Computed values

Ti3Te in Cmcm
functional: LDA
remark: doubtful: it includes the strain energy of another functional's geometry
formation energy from the elements: -0.35 eV atom⁻¹

Cd$_4$Mg$_2$S$_4$TeSe in Cm, monoclinic
functional: HSE06
formation energy from the elements: -0.93 eV atom⁻¹

Ta3W3Au2 in R32, 1 + 1 superlattice
functional: LDA
remark: doubtful: it includes the strain energy of another functional's geometry
formation energy from the elements: 0.13 eV atom⁻¹

CdMgAt$_4$ in I-4, tetragonal, 3/3 superlattice
functional: PBEsol
formation energy from the elements: -0.76 eV atom⁻¹